crystal & space group & theory & bulk modulus [GPa] \\
\hline
Cs$_2$CdSnCl$_6$ & Fm-3m & DFT (PBEsol) & 31 \\
W$_7$Ir & Pm-3 & DFT (PBEsol) & 328 \\
HfTi3Zn2 & P4mm & DFT (PBEsol) & 121 \\
FeCu$_3$ & P4/mmm & DFT (r2SCAN) & 155 \\
Sr2CaCo3Si6 & C2/m & DFT (PBEsol) & 94 \\
ZrAuAl & F-43m & PET-MAD-S 1.6 (machine-learned potential) & 126 \\
LuCoSi & P4/nmm & hybrid DFT (HSE06) & 114 \\
ZrRuZn & P-62m & PET-OMat-S (machine-learned potential) & 146 \\